DFT results

When the (150) face of orthorhombic LaSnBi intermetallic in Cmcm is calculated with r2SCAN+rVV10, the E_surf is 0.92 J/m^2.
When the (110) face of cubic Mg3Al2 intermetallic in P4132 is calculated with r2SCAN, the E_surf is 0.81 J/m^2.
We ran r2SCAN on the (001) face of orthorhombic Ti2AlSi3 (titanium aluminum silicide) in Amm2 and found that its E_surf is 1.64 J/m^2.
We ran r2SCAN+rVV10 on the (110) face of monoclinic Al2Ge2O7 in C2/c and found that its E_surf is 1.42 J/m^2.